DFT results

crystal	space group	system	measured	theory	bulk modulus K [GPa]
SrCdFe<sub>2</sub>O<sub>6</sub>	#155	-	-	r2SCAN meta-GGA	176
Cr<sub>2</sub>ZrO<sub>4</sub>	#88	-	-	r2SCAN+U	204
ScZrTa<sub>3</sub>C<sub>5</sub>	#107	-	-	r2SCAN meta-GGA	272
Fe<sub>2</sub>GaVO<sub>6</sub>	#146	-	-	r2SCAN+U	221
Mg3In4Te9	C2	-	-	r2SCAN+rVV10	28
cubic perovskite SrCrO<sub>3</sub>	#221	treated as non-magnetic	SrCrO3 (perovskite, Pm-3m): bulk modulus = 178 GPa (298 K, high-pressure x-ray diffraction)	r2SCAN meta-GGA	207
Rh<sub>4</sub>TcO<sub>8</sub>	#166	-	-	r2SCAN meta-GGA	93
AuSnO<sub>3</sub>	#65	-	-	r2SCAN meta-GGA	166
Al<sub>3</sub>NbO<sub>6</sub>	#148	-	-	r2SCAN meta-GGA	247
Mg<sub>3</sub>Ni<sub>2</sub>Fe<sub>3</sub>GaO<sub>11</sub>	#160	-	-	r2SCAN+U	102
Ti<sub>3</sub>Mn<sub>6</sub>Al<sub>2</sub>Ge<sub>2</sub>	#166	-	-	DFT (PBEsol)	196
BaZr(BO<sub>3</sub>)<sub>2</sub>	#11	-	-	r2SCAN meta-GGA	93
Mn3Ni14Be8Si3	P4/nmm	-	-	r2SCAN meta-GGA	191
MgHgSeS	R3m	-	-	r2SCAN+rVV10	55
Ca3ZrSe4	P3m1	-	-	r2SCAN+rVV10	67
ScFeOs<sub>2</sub>	#225	-	-	r2SCAN meta-GGA	212
La<sub>4</sub>Co<sub>2</sub>Sn<sub>5</sub>	#12	-	-	r2SCAN meta-GGA	61
Tb<sub>2</sub>MgS<sub>4</sub>	#29	-	-	r2SCAN meta-GGA	78
MgCo<sub>2</sub>Be<sub>8</sub>Si	#156	-	-	r2SCAN meta-GGA	150
BaMoO<sub>3</sub>	#123	-	-	r2SCAN+U	176
CsCuFe<sub>2</sub>Se<sub>3</sub>S	#7	-	-	r2SCAN meta-GGA	21
MnOs	Pm-3m	-	-	r2SCAN meta-GGA	260
MnV<sub>2</sub>O<sub>4</sub>F<sub>2</sub>	#136	-	-	r2SCAN+U	172
Sc2ZrCoPd8	P4/mmm	-	-	r2SCAN meta-GGA	160